Calculated properties

1. BaSrTe2 (R3m), (11-20) surface, 11.7 Å film: HISS ionization potential 4.76 eV
2. Ti2Rh4Ni2B (I4/mmm, tetragonal), vanadium-on-titanium substitution, 1 in 8: vdW-DF-C09 (remark: doubtful: it includes the strain energy of another functional's geometry) substitution energy 1.56 eV
3. ZrMoSeTe3 (P3m1, trigonal): r2SCAN+SOC density of states within about 0.4 eV of the Fermi level 0.332 states/eV per atom
4. Zr5GaCdIn (Ima2, orthorhombic): DFT (PBEsol) volume 20.8 Å³/atom
5. CaSnO3 (R-3), Nb substituting for Sn, 1 in 8: mBEEF (remark: doubtful: it includes the strain energy of another functional's geometry) substitution energy -2.32 eV
6. Cs2ThI6(10-10) surface (P-3m1, trigonal), 7.2 Å film: HISS+SOC ionization potential 6.41 eV
7. SiN2 (Pa-3, cubic), platinum-on-silicon substitution (PtSi), 12.5% Pt: HSE06 hybrid DFT lattice constant a 4.477 Å, mean distance from the doped site to its 6 nearest neighbours 2.007 Å, change in volume per atom 3.953 %
8. HfZr2S6 (P-31m, trigonal), ultrathin sheet, 1 layer: HSE06+D3 theoretical smallest direct gap 2.566 eV
9. Sr2TiCrO6 (Fm-3m, cubic), neutral vacancy on the oxygen sublattice (VO), 40-atom cell: DFT (PBEsol) density of states within about 0.4 eV of the Fermi level 0.255 states/eV per atom, spin polarisation near the Fermi level 98.11 %, net spin moment of the cell 10 μB, largest spin moment on one atom 1.966 μB
10. NaAsS2 (Cc), neutral As-on-Na antisite, 32-atom cell, from the pure elements: mBEEF (remark: doubtful: it includes the strain energy of another functional's geometry) formation energy 3.88 eV
11. MgSc4Al5(101) surface (P4/mmm, tetragonal), 9.3 Å film: r2SCAN meta-GGA mean distance to the nearest neighbour 2.891 Å, distance between the film's outermost nuclei 9.029 Å, shortest distance between two atoms 2.854 Å
12. Ti2Pt3Cu3(10-10) surface (R32, rhombohedral), 4.0 Å film: HSE06 hybrid DFT work function 4.28 eV
13. VPtSe4, phosphorus-on-selenium substitution (P_Se) (site 3 of 4) in a sheet, 3.12% P: HSEsol electron affinity 4.67 eV
14. Zn2WO4(001) surface (C2/c, monoclinic), 6.5 Å film: SOGGA (remark: doubtful: the cells may differ in a second way, such as a distortion that only some of them made, so their differences needn't come from the stated change) ionization potential 5.11 eV
15. HfTiSi2O8 (Immm, orthorhombic), neutral antisite silicon on the titanium sublattice (SiTi), 48-atom cell, from the pure elements: DFT-LDA (remark: doubtful: it includes the strain energy of another functional's geometry) formation energy 1.87 eV
16. Sr2CN2F2 (P-3m1, trigonal): r2SCAN meta-GGA volume 16.8 Å³/atom
17. Al2PSb (Cm), Ge substituting for Al (site 6 of 6), 1 in 18: r2SCAN meta-GGA lattice constant a 13.71 Å, lattice constant b 4.107 Å, lattice constant c 11.61 Å, mean distance from the doped site to its 4 nearest neighbours 2.561 Å, change in volume per atom 0.211 %
18. NiSe (R-3m, rhombohedral), ultrathin sheet, 4 layers: r2SCAN meta-GGA work function 4.85 eV
19. Sc2ZrN2(11-20) surface (R-3m, rhombohedral), 9.6 Å film: r2SCAN+SOC work function 3.03 eV
20. Ca3InGa(001) surface (Cmcm, orthorhombic), 5.3 Å film: vdW-DF-cx density of states within about 0.2 eV of the Fermi level 0.560 states/eV per atom
21. Li8Pb3(110) surface (C2/m, monoclinic), 12.1 Å film: r2SCAN+rVV10+SOC work function 3.40 eV
22. TlSe-type KInS2 (I4/mcm), (100) surface, 15.4 Å film: HSE06 hybrid DFT electron affinity 3.37 eV
23. YPdAs (P31m, trigonal), neutral vacancy on the yttrium sublattice (VY), 27-atom cell: HSE06 hybrid DFT theoretical gap between filled and empty levels 0.000 eV
24. Ge2SnTe4 (P-1, triclinic): r2SCAN meta-GGA density of states within about 0.4 eV of the Fermi level 0.380 states/eV per atom
25. YAgTeS (Cmm2, orthorhombic): DFT (PBEsol) electron effective mass 0.35 m_e
26. BaMgLaRuO6 (I-4, tetragonal), rubidium-on-barium substitution (RbBa), 1 in 4: r2SCAN meta-GGA (remark: not the ground state) substitution energy 4.57 eV
27. Sr2Pb4Te3Se3 (C2/m, monoclinic): HSE06 hybrid DFT energy of mixing from SrPb2Te3 and SrPb2Se3 in the P-3m1 structure 22.10 meV/atom
28. Ir2Te3 (Pbcn, orthorhombic): PET-OMAD-S+D3(BJ) (machine-learned potential) bulk modulus 147 GPa
29. orthorhombic MgGeN2, cobalt-on-germanium substitution (CoGe), 1 in 8: OFR2 net spin moment of the cell 3 μB, largest spin moment on one atom 2.004 μB
30. Ca2MgAsSb (Cmc2_1, orthorhombic): r2SCAN meta-GGA hole mass (harmonic mean over directions) 0.686 m_e
31. A15 Mo3Sn (Pm-3n), In substituting for Sn, 1 in 8: LDA (VWN) density of states within about 0.4 eV of the Fermi level 0.587 states/eV per atom
32. HfTiNbMn3 (I4/mmm): DFT-LDA density of states within about 0.4 eV of the Fermi level 0.985 states/eV per atom, spin polarisation near the Fermi level -25.93 %, largest spin moment on one atom 1.209 μB